First-principles data

We ran PBEsol on HSE06 geometries on the model's 4 O atoms bonded to two Al and one C in the amorphous Al2O3 in a stack of 4H-SiC(0001)/Al$_{2}$O$_{3}$ interface structure (remark: atoms' shifts narrowly missed their lab check; one small model of the interface) and found that its average initial-state binding-energy shift ΔE$_{B}$ of the O 1s level from its mean in the interior of the amorphous Al$_{2}$O$_{3}$ is 1.08 eV, its initial-state O 1s XPS shift (minimum, referenced to the average peak position inside the amorphous Al$_{2}$O$_{3}$ film) is 0.57 eV and its max initial-state ΔE$_{B}$(O 1s) relative to the average E$_{B}$ inside the amorphous Al$_{2}$O$_{3}$ is 1.44 eV. When the 14 O atoms (those within 4 Å of the defect) at an O vacancy holding one H (charge +1; as H on metal; the missing O was bonded to 4 Ga; nearest metals Ga at 1.8 Å, Ga at 2.1 Å, Ga at 2.2 Å, Ga at 2.3 Å and Ga at 3.4 Å) in Ga$_{2}$O$_{3}$ in the amorphous phase is calculated with DFT (r2SCAN) (remark: not checked against measurements; a learned potential made the glass; without the cell's charged background, about 0.2 eV higher per unit of positive charge), the mean O 1s binding energy shift in the initial-state approximation, relative to the same atoms without the defect is 0.29 eV. We ran DFT (r2SCAN) on the 13 non-hydroxyl O atoms (those within 4 Å of the defect) at interstitial H (charge -1; as a hydroxyl; nearest metals Ga at 2.4 Å, Ga at 2.5 Å, Zn at 2.8 Å, Ga at 2.9 Å and Ga at 3.1 Å) in amorphous InGaZnO4 (remark: not checked against measurements; a learned potential made the glass; metals trap two of the electrons, and in HSE06 such forms are almost never as stable as charge +1; without the cell's charged background, about 0.2 eV higher per unit of positive charge) and found that its mean O 1s binding energy shift in the initial-state approximation, relative to the same atoms without the defect is -0.05 eV. When the model's 2 O atoms bonded to two Hf in the amorphous HfO2 in a stack of TaN(001)/amorphous HfO$_{2}$/TaN(001) with an excess of 4.8 O atoms nm⁻² is calculated with PBEsol on r²SCAN geometries (remark: atoms' shifts narrowly missed their lab check; one small model of the interface; the stack has a lower, rebuilt form; the shift's zero is unsure by a few tenths of an eV), the avg. initial-state O 1s BE shift vs. the mean BE in a-HfO$_{2}$, 3–5.5 Å from the metal is -0.25 eV, the lowest oxygen 1s core-level binding-energy shift (initial state) from the average over the amorphous HfO$_{2}$ region 3 to 5.5 Å from the metal is -0.39 eV and the upper end of the range of initial-state O 1s XPS shifts relative to the mean line 3 to 5.5 Å away from the metal in amorphous HfO$_{2}$ is -0.11 eV. When the 12 non-hydroxyl O atoms (those within 4 Å of the defect) at interstitial H (charge -1; as a hydroxyl; nearest metals Zn at 2.3 Å, In at 2.5 Å, In at 2.6 Å, In at 2.6 Å and In at 2.8 Å) in amorphous oxide with a metal composition of In:Ga:Zn = 4:1:1 is calculated with DFT (r2SCAN) (remark: not checked against measurements; a learned potential made the glass; it may ionize in a larger cell; metals trap two of the electrons, and in HSE06 such forms are almost never as stable as charge +1; without the cell's charged background, about 0.2 eV higher per unit of positive charge), the mean O 1s binding energy shift in the initial-state approximation, relative to the same atoms without the defect is -0.02 eV. When the 96 O atoms in amorphous InZnO_x (In/Zn = 2/1) (sample 1, generated by quenching, no defect introduced) is calculated with DFT (r2SCAN) (remark: not checked against measurements; a learned potential made the glass), the average initial-state O 1s binding energy shift of the 9 atoms bonded to 2 In and 1 Zn, relative to the average over all O atoms is -0.16 eV, the average initial-state O 1s binding energy shift of the 19 atoms bonded to 2 In and 2 Zn, relative to the average over all O atoms is -0.04 eV, the mean initial-state 1s binding energy of the 13 O atoms bound to 3 In minus that of all O atoms is -0.23 eV, the average initial-state O 1s binding energy shift of the 25 atoms bonded to 3 In and 1 Zn, relative to the average over all O atoms is 0.07 eV, the mean initial-state 1s binding energy of the 17 O atoms bound to 4 In minus that of all O atoms is 0.17 eV and the average initial-state O 1s binding energy shift of the 5 atoms bonded to 1 In and 3 Zn, relative to the average over all O atoms is 0.01 eV. When the model's 4 O atoms bonded to three Zr and one Al in the amorphous ZrO2 in a stack of a-ZrO$_{2}$-coated a-Al$_{2}$O$_{3}$ is calculated with PBEsol on HSE06 geometries (remark: atoms' shifts narrowly missed their lab check; one small model of the interface), the average initial-state binding-energy shift ΔE$_{B}$ of the O 1s level from its mean in the interior of the amorphous ZrO$_{2}$ is 0.14 eV, the initial-state O 1s XPS shift (minimum, referenced to the average peak position inside the amorphous ZrO$_{2}$ film) is 0.05 eV and the max initial-state ΔE$_{B}$(O 1s) relative to the average E$_{B}$ inside the amorphous ZrO$_{2}$ is 0.20 eV. We ran DFT (r2SCAN) on the 12 O atoms (those within 4 Å of the defect) at an O vacancy (charge 0; the missing O was bonded to 2 In, 1 Ga and 1 Zn; nearest metals In at 1.4 Å, Ga at 1.6 Å, In at 2.5 Å, Zn at 2.6 Å and Ga at 3.7 Å) in amorphous oxide with a metal composition of In:Ga:Zn = 1:3:2 (remark: not checked against measurements; a learned potential made the glass) and found that its mean O 1s binding energy shift in the initial-state approximation, relative to the same atoms without the defect is 0.05 eV. When the 90 O atoms in amorphous In-Ga-Zn oxide (In:Ga:Zn = 1:1:2) (defect-free, quenched sample 4) is calculated with DFT (r2SCAN) (remark: not checked against measurements; a learned potential made the glass), the average initial-state O 1s binding energy shift of the 3 atoms bonded to 1 In and 2 Ga, relative to the average over all O atoms is 0.31 eV, the mean initial-state O 1s BE shift from the all-site mean for the 3 sites with 1 In, 2 Ga and 1 Zn nearest neighbours is 0.42 eV, the mean initial-state O 1s BE shift from the all-site mean for the 11 sites with 1 In, 1 Ga and 1 Zn nearest neighbours is -0.22 eV, the mean initial-state O 1s BE shift from the all-site mean for the 15 sites with 1 In, 1 Ga and 2 Zn nearest neighbours is 0.08 eV, the average initial-state O 1s binding energy shift of the 4 atoms bonded to 1 In and 2 Zn, relative to the average over all O atoms is -0.24 eV and the average initial-state O 1s binding energy shift of the 9 atoms bonded to 1 In and 3 Zn, relative to the average over all O atoms is -0.02 eV. When the 11 O atoms (those within 4 Å of the defect) at interstitial H (charge -1; as H on metal; nearest metals Ga at 1.8 Å, In at 1.9 Å, Ga at 2.8 Å, In at 3.1 Å and In at 3.3 Å) in amorphous oxide with a metal composition of In:Ga:Zn = 2:2:1 is calculated with DFT (r2SCAN) (remark: not checked against measurements; a learned potential made the glass; usually not the lowest form at this charge; without the cell's charged background, about 0.2 eV higher per unit of positive charge), the mean O 1s binding energy shift in the initial-state approximation, relative to the same atoms without the defect is -0.24 eV. We ran DFT (r2SCAN) on the 96 O atoms in amorphous oxide with a metal composition of In:Ga:Zn = 4:2:3 (sample 6, generated by quenching, no defect introduced) (remark: not checked against measurements; a learned potential made the glass) and found that its mean initial-state 1s binding energy of the 3 O atoms bound to 4 In minus that of all O atoms is -0.23 eV, its average initial-state O 1s binding energy shift of the 4 atoms bonded to 1 In and 2 Ga, relative to the average over all O atoms is 0.03 eV, its mean initial-state O 1s BE shift from the all-site mean for the 14 sites with 1 In, 1 Ga and 1 Zn nearest neighbours is -0.03 eV, its mean initial-state O 1s BE shift from the all-site mean for the 5 sites with 1 In, 1 Ga and 2 Zn nearest neighbours is 0.02 eV and its average initial-state O 1s binding energy shift of the 7 atoms bonded to 1 In and 3 Zn, relative to the average over all O atoms is -0.06 eV. When the 9 non-hydroxyl O atoms (those within 4 Å of the defect) at interstitial H (charge -1; as a hydroxyl; nearest metals Ga at 2.5 Å, Ga at 2.6 Å, Ga at 2.6 Å, Ga at 2.7 Å and Ga at 2.8 Å) in amorphous GaZnO_x (Ga/Zn = 5/1) is calculated with DFT (r2SCAN) (remark: not checked against measurements; a learned potential made the glass; metals trap two of the electrons, and in HSE06 such forms are almost never as stable as charge +1; without the cell's charged background, about 0.2 eV higher per unit of positive charge), the mean O 1s binding energy shift in the initial-state approximation, relative to the same atoms without the defect is 0.15 eV.